Formula; Space group; Case; Method; Remark; Result; lab value
orthorhombic ordered Al0.5Ga0.5As; Pmc2_1, orthorhombic; -; LDA; -; energy relative to the Pm order 0.916 meV/atom; -
PdRh3; Pm-3m; -; GGA-PBE; doubtful; mean Fermi velocity 2.950 10⁵ m/s; -
orthorhombic WZrC; Ima2, orthorhombic; -; GGA-PBEsol; -; volume 13.0 Å³ per atom; -
cubic ordered Na0.75Li0.25Br; P-43m, cubic; -; vdW-DF; -; lowest optical phonon at the zone centre (negative if imaginary) 54.64 cm⁻¹; -
orthorhombic Ga2B2N3As; Pmm2, orthorhombic; at p = 2 GPa; GLLB-SC; doubtful; hole mass (harmonic mean over directions) 0.405 m_e; -
rhombohedral FeBiO3; R3c, rhombohedral; biaxial ε∥ = -1%, (0001) plane; revTPSS; not the ground state; magnetic moment 0.66 μB per atom; FeBiO3 (perovskite): saturation moment per atom 0.01 μB (in a saturating field, 5 K, weak ferromagnetism of canted antiferromagnet, epitaxial film, SQUID magnetometry)
MnCo3; P63/mmc; -; MACE-MPA-0 (machine-learned potential); -; volume 11.1 Å³ per atom; -
CrTiHfN3; P3m1; -; GGA-PBE; -; magnetic moment 0.00 μB per atom; -
trigonal ordered InSe0.75S0.25; P3m1, trigonal; ordered P3m1 structure with 17% unlike-atom pairs; LDA; -; calculated band gap 0.16 eV; -
trigonal WTiN; P3m1, trigonal; -; GGA-PBEsol; -; bulk modulus 274 GPa; -
tetragonal Al2Cu2Li; P4/nmm, tetragonal; -; PBE+D3(BJ); doubtful; density of states within about 0.2 eV of the Fermi level 0.406 states/eV per atom; -
GeTi3O8; C2; -; SevenNet-0 (machine-learned potential); -; volume 23.9 Å³ per atom; -